| crystal | symmetry | case | method | remark | energy of substitution [eV] |
|---|---|---|---|---|---|
| ordered CdSe0.75Te0.25 | No. 6 | substitutional chlorine on the selenium site (ClSe) (site 3 of 3), substituted fraction x = 1/12 | DFT-HSE06 | doubtful: it includes the strain energy of another functional's geometry | 0.78 |
| ZrSe2 | P4/nmm | Bi substituting for Se (8-fold site), 1 in 16 | DFT-r2SCAN | - | 2.83 |
| AsCu2NiS4 | No. 121 | substitutional zinc on the copper site (ZnCu), substituted fraction x = 1/8 | SevenNet-l3i5 (machine-learned potential) | - | -0.73 |
| SZr | No. 129 | substitutional chlorine on the sulfur site (ClS), substituted fraction x = 1/16 | SevenNet-l3i5 (machine-learned potential) | - | 0.84 |
| Ag2Ca3Zn | No. 12 | substitutional lithium on the silver site (LiAg), substituted fraction x = 1/8 | DFT-HSE06 | - | 0.47 |
| stannite Cu2SiTe4Zn | No. 121 | substitutional nickel on the zinc site (NiZn), substituted fraction x = 1/4 | MACE-MPA-0 (machine-learned potential) | - | 0.86 |
| rhombohedral KNbO3 | No. 160 | substitutional selenium on the niobium site (SeNb), substituted fraction x = 1/9 | N12 | doubtful: it includes the strain energy of another functional's geometry | 8.57 |
| alpha-O5V2 | No. 59 | substitutional scandium on the vanadium site (Sc_V), substituted fraction x = 1/8 | DFT-HSE06 | - | 1.54 |
| MgPt2Al | I4/mmm | Ag substituting for Mg, 1 in 8 | PET-MAD-S 1.6 (machine-learned potential) | - | 1.54 |
| AlGeSc | No. 129 | substitutional tantalum on the scandium site (TaSc), substituted fraction x = 1/8 | MS-B86bl | doubtful: it includes the strain energy of another functional's geometry | 1.25 |
| Al3Ge2O14SbSr3 | No. 150 | substitutional scandium on the strontium site (ScSr), substituted fraction x = 1/6 | DFT-r2SCAN | - | 1.84 |
| CoRh3Ti4 | No. 123 | substitutional hafnium on the titanium site (HfTi) (13-fold site), substituted fraction x = 1/16 | DFT-PBEsol | - | 0.16 |